DFT results

Calculations on BaO3 in Aea2 with PBEsol yield a theoretical E$_{g}$ (direct) of 2.331 eV. Calculations on YCo2P2 in I4/mmm with PBEsol+DMFT yield a largest local d moment surviving at long times in the paramagnet of 0.363 μ_B, a maximum instantaneous local moment of a d shell of 1.382 μ_B and a quasiparticle mass enhancement 1/Z of 1.674. Calculations on tin lead tungsten sulfide (SnPbW$_{2}$S$_{8}$) in P1 with optB88-vdW yield an electronic DOS in a window of about ±0.4 eV centered on the Fermi energy of 0.460 states/eV per atom. Calculations on zirconium tin selenide (ZrSn$_{2}$Se$_{6}$) in P$\bar{3}$m1 with rVV10 yield a bulk modulus B$_{0}$ of 34 GPa. With TM, we obtain for MgZn$_{2}$Se$_{2}$Te in Imm2 a theoretical energy gap of 1.4 eV. With PBEsol, we obtain for MgZnHfTiN$_{4}$ in P2/m ((001) plane strained biaxially by -1.2%) (remark: doubtful) an orientationally averaged electronic relative permittivity ε$_{r}$,∞ of 10.88 and a long-wavelength refractive index n$_{∞}$ averaged over polarisation directions of 3.299. With optB88-vdW, we obtain for Ca2AlSi in Amm2 an electronic DOS in a window of about ±0.2 eV centered on the Fermi energy of 0.348 states/eV per atom and a mean carrier speed at the Fermi energy of 3.929 10⁵ m/s. With r2SCAN, we obtain for BaPt2Zn2 in I4/mmm a basal-plane ρ$_{e}$-ph at room temperature of 16.24 μΩ·cm, a phonon-induced electrical resistivity in the c direction at room temperature of 19.48 μΩ·cm, a λ of 0.258 and an electronic mean free path at room temperature of 11.64 nm. Calculations on Cs3K2AuSb2 in R-3m (+2.4% biaxial strain in the (0001) plane) with r2SCAN (remark: without LO-TO splitting) yield a highest optical phonon frequency at Γ of 162 cm⁻¹. With r2SCAN, we obtain for the Rb-Na-Mg-Bi compound RbNaMg$_{2}$Bi$_{2}$ in P4mm an electron effective mass m* of 0.08 mₑ. With MACE-MPA-0 (machine-learned potential), we obtain for TiSiO$_{4}$ in I$\bar{4}$ an average volume per atom of 19 Å³/atom. With PET-MAD-S 1.6 (machine-learned potential), we obtain for cesium rubidium magnesium antimonide (CsRbMg$_{2}$Sb$_{2}$) in P4mm an average volume per atom of 35 Å³/atom. With DSH, we obtain for Li$_{2}$SiS$_{3}$ in Cmc2$_{1}$ (4 GPa) a theoretical energy gap of 5.0 eV. Calculations on the In-Lu-Zn compound InLuZn in P$\bar{6}$2m with rMS-RPBEl (remark: doubtful) yield an electronic DOS in a window of about ±0.2 eV centered on the Fermi energy of 0.387 states/eV per atom. With PBEsol, we obtain for the Mg-Y-Ir-Ga compound MgYIr$_{2}$Ga$_{2}$ in P$\bar{3}$m1 a theoretical energy gap of 0.0 eV. With r2SCAN, we obtain for Sc5YN6 in P2/m an E$_{f}$ of -2.1 eV per atom. Calculations on cesium potassium chloride (CsK$_{2}$Cl$_{3}$) in P$\bar{3}$m1 with PET-MAD-S 1.6+D3(BJ) (machine-learned potential) yield a lowest ω$_{opt}$(Γ) (< 0 if imaginary) of 58.79 cm⁻¹. With PBEsol, we obtain for zinc titanium fluoride (ZnTiF$_{6}$) in Fm$\bar{3}$m ((001) plane strained biaxially by -1.5%) a static relative permittivity of 9. Calculations on the Eu-Ag-Zn compound EuAg$_{2}$Zn$_{2}$ in I4/mmm with PBEsol+U yield an electronic DOS in a window of about ±0.2 eV centered on the Fermi energy of 0.495 states/eV per atom, a spin polarization ratio near the Fermi energy of 6.06 % and a largest atomic spin magnetic moment of 6.745 μ_B. With GW (G0W0 from r²SCAN), we obtain for GaAlInB$_{2}$N$_{5}$ in Cm (-2.4% biaxial strain in (001), no Poisson relaxation) a theoretical energy gap of 3.4 eV. With HSE06, we obtain for yttrium aluminum indium oxide (Y$_{3}$AlIn$_{2}$O$_{9}$) in Cc a theoretical energy gap of 4.1 eV. Calculations on cesium copper arsenide (Cs$_{5}$CuAs$_{2}$) in R$\bar{3}$m with r2SCAN yield a density ρ of 4.661 g cm⁻³, an average nearest-neighbor distance of 3.198 Å, an a-axis lattice constant of 6.235 Å, a lattice constant c of 27.88 Å and an average nearest-neighbor distance for arsenic atoms of 2.322 Å. With PET-OMAD-S (machine-learned potential), we obtain for Ga$_{3}$AlN$_{2}$Sb$_{2}$ in Cm an average volume per atom of 20 Å³/atom. With HISS, we obtain for PtNO$_{2}$F$_{6}$ in Cmmm (3 GPa) a net magnetic moment μ of 0.1 μ_B/atom. With HSE06, we obtain for KHI$_{2}$ in I4/mcm ((001) plane strained biaxially by +3%) a theoretical E$_{g}$ (direct) of 4.609 eV, a strain energy per atom of 4.647 meV per atom and a direction-averaged in-plane stress σ$_{ip}$ (positive for tension) of 0.690 GPa. With LDA, we obtain for gallium indium arsenide (GaInAs$_{2}$) in R$\bar{3}$m a lowest ω$_{opt}$(Γ) (< 0 if imaginary) of 83.97 cm⁻¹. Calculations on CaCu2 in Imma with optB88-vdW (remark: doubtful: it includes the strain energy of another functional's geometry) yield an E$_{f}$ of -0.2 eV per atom. Calculations on sodium cadmium zinc fluoride (Na$_{2}$CdZnF$_{6}$) in Fm$\bar{3}$m with MS2 yield a theoretical E$_{g}$ (direct) of 2.865 eV. With SevenNet-0 (machine-learned potential), we obtain for In$_{4}$AlP$_{3}$Sb$_{2}$ in Imm2 an average volume per atom of 29 Å³/atom. Calculations on the Ru-Rh-Al compound RuRhAl$_{2}$ in Fm$\bar{3}$m (in the unit cell of RuNiAl$_{2}$) with r2SCAN yield an average nearest-neighbor distance of 2.531 Å and an average nearest-neighbor distance at the 8-coordinate Rh site of 2.531 Å. With PBEsol, we obtain for RbK2OCl in P4/mbm (remark: doubtful) a static relative permittivity of 12. With PET-OMat-S (machine-learned potential), we obtain for the Sr-Pd-Ag compound SrPdAg$_{4}$ in P$\bar{6}$m2 (in the unit cell of SrPdCu$_{4}$) (remark: without LO-TO splitting) a highest optical phonon frequency at Γ of 331 cm⁻¹.